crystal & system & functional & remark & result \\
\hline
Si(111), with one F on each top Si atom & etch step (*Si)3SiF + CF3(g) → (*Si)2SiF(CF3) + *Si• (CF3• breaking the Si-Si back bond), 1.15 nm² cell & r2SCAN+rVV10 & not checked against measurements & adsorption energy of the unreacted molecule (negative = exothermic) -0.19 eV; energy of reaction at the most stable site found, referenced to the separated reactants -0.20 eV \\
SiO$_{2}$(0001) (α-quartz) with a surface hydroxyl density of 9.7 nm⁻² in the form of geminal silanols & etch step (*O)2SiF(OH) + HCl(g) → (*O)SiClF(OH) + *OH (HCl breaking the Si-O back bond), cell area 1.44 nm² & ωB97M-V//r2SCAN+rVV10 with a CCSD(T) cluster correction & not checked against measurements & adsorption energy of the unreacted molecule (negative = exothermic) -0.21 eV; reaction energy relative to the separated reactants 0.86 eV \\
hydroxylated β-Ga$_{2}$O$_{3}$(010) with 5.8 terminal and 5.8 bridging OH/nm² & reaction O-H* + MoO2Cl2 → O-MoO2Cl* + HCl (first ligand exchange), surface supercell of 1.37 nm² & r2SCAN+rVV10 & not checked against measurements & precursor-state adsorption energy before reaction (negative = bound) -1.64 eV; energy of reaction between isolated reactants and isolated products -0.94 eV; best-site reaction energy including product desorption, from separated reactants to separated products (best of the sites found) -1.22 eV; ΔE$_{rxn}$ from the separated reactants to the adsorbed products, prior to desorption -1.34 eV; E$_{des}$ (product) 0.41 eV \\
4H-SiC(11-20), otherwise H-terminated & reaction H2(g) + Cl* → H* + HCl(g) (exchange with a surface group; the two bonds swap partners) at a surface Si atom, H on an adjacent C, 1.07 nm² surface cell & rev-vdW-DF2//r2SCAN+rVV10 & not checked against measurements & precursor-state adsorption energy before reaction (negative = bound) -0.06 eV; energy of reaction between isolated reactants and isolated products 0.96 eV; ΔE$_{rxn}$ from the separated reactants to the adsorbed products, prior to desorption 0.79 eV; E$_{des}$ (product) 0.18 eV \\